crystal & symmetry & case & functional & remark & result \\
\hline
the aqueous cleavage of the Si-Ge bond of SiH(GeH3)(OH)-GeH3 (a cluster model of SiGe) by NH2O⁻ & - & 3 further explicit waters, etchant at 1 mol/L, associative path & r2SCAN-D4/SMD//B3LYP-D4 & this method missed its lab check; ωB97M-V's barriers for Ge and SiGe are far above those from measured etch rates & Gibbs energy barrier at 25 °C (largest rise from the reactants or any minimum reached first) 36.8 kJ/mol; log10 of the Eyring rate per bond in s⁻¹ (25 °C, 1 mol/L of etchant) 6.3 \\
aniline adsorbed on bare β-Si3N4(10-10) & - & coverage 0.76 per nm², reacted: split into C6H6N (on Si) and H (on N), 1 N-H bond opened & HSE06-D3//r2SCAN+rVV10 & not checked against measurements; other products may be lower & reactive adsorption energy from the gas (negative if exothermic) -4.67 eV \\
reaction Al(CH3CH(CH2)CH3)3* → Al(CH3CH(CH2)CH3)2* + CH3CH(CH2)CH3* on Al/Ni-terminated NiAl(110) precovered with 1.2 iPr-amd per nm² & - & 1.64 nm² cell, iPr-amd: N,N'-diisopropylacetamidinate & r2SCAN+rVV10//rev-vdW-DF2 & the same calculation in rev-vdW-DF2 missed its lab check on clean surfaces' barriers; getting through the layer probably has a higher barrier & energy of the transition state relative to the gas-phase reactant -0.40 eV \\
gas-phase silylation Ni(dmap)2 + SiH2Cl2 → Ni(SiHCl2)(dmap) + Hdmap & - & Hdmap: 1-dimethylamino-2-propanol, dmap: 1-dimethylamino-2-propoxide & ωB97X-D3(BJ) & a ground state's spin is unsure & Ni-Si distance (new bond in the first product) 2.36 Å; Ni-Si Mayer bond order (new bond in the first product) 0.90; Hirshfeld charge on the Ni in the first product 0.27 e \\
reaction Al(CH3)(Cp)* → Al(CH3)* + (Cp)* on Al/Ru-terminated RuAl(110) & - & - & RPBE//rev-vdW-DF2 & an adsorbate's ring lies on the surface, and has nearly left its metal & activation barrier from the adsorbed reactant 0.09 eV \\
β-gallium(III) oxide & C2/m & Ge–O defect pair (Ge_Ga–O_i), net charge +1, Ga and O sites with coordination numbers 6 and 3 respectively, defect symmetry C1 & PBEsol at r2SCAN's lattice & - & bond length O-O (at the defect) 1.423 Å \\
TiB2 & P6/mmm & Ta on Ti's site, rich limits set by the pure elements or spontaneous vacancies, ignoring other compounds & r2SCAN meta-GGA & not checked against measurements; may not be converged with the cell's size & solution energy (Ti-rich, Ta from bulk Ta) 0.82 eV; solution energy (B-rich, Ta from bulk Ta) -2.55 eV \\
CH3 adsorbed on Si-terminated tetragonal WSi2(112) precovered with 12.9 O per nm² & - & 1.24 nm² cell & RPBE//rev-vdW-DF2 & the same calculation in rev-vdW-DF2 missed its lab check on clean surfaces; the surface itself rearranges; may include a further rebuilding of the surface & adsorption energy (negative if bound) -1.96 eV; change in adsorption energy from the clean surface (positive if weaker) 0.58 eV \\